Formula & Space group & Theory & Result \\
\hline
Hf8Co4SnSb3 & Cm, No. 8 & PBEsol+DMFT & computed energy band gap 0.0 eV \\
InV4Cu3O12 & Im-3, No. 204 & r2SCAN & ΔHf -1.9 eV/atom \\
Sr2FeCrSe6 & Fm-3m, No. 225 & PET-OMat-S (machine-learned potential) & mean atomic volume 24 A^3/atom \\
TcAuF6 & R-3 & r2SCAN & ρ 5.993 g/cc; nearest-neighbor distance averaged over all atoms 1.954 angstrom; a 5.118 angstrom; c 14.98 angstrom; mean distance between the gold site and the 6 closest atoms 2.370 angstrom \\